Within LAK on r2SCAN geometries, an O atom (bonded to 1 In, 1 Ga and 1 Zn; 2.70 Å from the defect) at an O vacancy holding one H (charge +1; as H on metal; the missing O was bonded to 3 In and 1 Ga; nearest metals In at 1.9 Å, In at 2.1 Å, Ga at 2.4 Å, In at 2.4 Å and Ga at 3.3 Å) in amorphous InGaZnO4 (remark: such values missed their lab check; a learned potential made the glass; includes a lasting rearrangement of the glass; the sign means little, as η is near 1) is found to have a quadrupole coupling C_Q of ¹⁷O of 4.31 MHz.